Computed values

Q: What does r²SCAN+D4 give for Ga5AlN6 (gallium aluminum nitride) in P3m1, no. 156?
A: The volume is 11 Å³ per atom.

Task: estimate the TASK result for scheelite-type SrMoO4 in I4_1/a, no. 88 ((001) biaxial strain, ε = -0.75%).
Answer: theoretical smallest direct gap 4.633 eV

Q: What does DFT-r2SCAN give for Pt3S8 (platinum sulfide) in R-3, no. 148?
A: The volume is 18 Å³ per atom.

Task: estimate the DFT-PBEsol result for Rb2ScCl5 (rubidium scandium chloride) in P4/mmm, no. 123 (at the lattice parameters of Cs2ScCl5).
Answer: mean electronic relative permittivity 2.580, long-wavelength refractive index (mean over directions) 1.606 and birefringence (extraordinary less ordinary index) 0.058

Task: estimate the vdW-DF2 result for intermetallic MgScCo2Ni2 in Imm2, no. 44.
Answer: net moment 0.4 μB per atom

Q: What does TASK give for LiCaP (lithium calcium phosphide) in P-62m, no. 189?
A: The hole mass (harmonic mean over directions) is 0.425 m_e.

Q: What does MACE-MPA-0 (machine-learned potential) give for intermetallic Sr2Ni2InSn5 in Amm2, no. 38?
A: The volume is 25 Å³ per atom.

Q: What does HISS give for intermetallic YIr in P6_3/mmc, no. 194 (remark: doubtful: it relaxed to a cell whose proportions differ from the given one's by over 8%)?
A: The theoretical band gap is 0.0 eV.

Task: estimate the r²SCAN+rVV10+SOC result for SrGaAlS4 (strontium gallium aluminum sulfide) in P4/nbm, no. 125.
Answer: hole mass (harmonic mean over directions) 0.894 m_e

Task: estimate the rVV10 result for Zr2S3Se in P-3m1, no. 164.
Answer: elastic constant C13 10.98 GPa, elastic constant C33 42.41 GPa, elastic constant C44 9.89 GPa and Poisson's ratio (Hill average) 0.240

Q: What does DFT-PBEsol give for CaTlO6I in P312, no. 149?
A: The energy of formation is -1.2 eV per atom.

Q: What does DFT-r2SCAN give for La2GaSi (lanthanum gallium silicide) in Pmc2_1, no. 26?
A: The density is 5.802 g/cm³, the mean distance to the nearest neighbour is 2.888 Å, the lattice constant a is 4.137 Å, the lattice constant b is 6.090 Å, the lattice constant c is 8.532 Å and the mean distance from the Ga site to its 2 nearest neighbours is 2.582 Å.

Q: What does DFT-HSE06 give for SrCaCdAsSb in Cmc2_1, no. 36?
A: The volume is 30 Å³ per atom.

Q: What does MACE-MPA-0 (machine-learned potential) give for ScRuRh2B in P4/mmm?
A: The bulk modulus is 198 GPa.

Q: What does PET-MAD-S 1.6 (machine-learned potential) give for Ca2SSe in R-3m (+1.5% uniaxial strain along [0001], other dimensions held)?
A: The energy relative to the unstrained cell is 1.631 meV/atom and the uniaxial stress, positive in tension is 1.419 GPa.

Task: estimate the DFT-r2SCAN result for zinc-blende BeS.
Answer: lattice constant a 4.869 Å, density 2.364 g/cm³, mean distance to the nearest neighbour 2.108 Å, shortest distance from S to its first shell of neighbours 2.108 Å and longest distance from S to its first shell of neighbours 2.108 Å
Experimentally, BeS (F-43m) has a = 4.862 Å (zinc blende) and a density of 2.36 g/cm³ (ZnS type).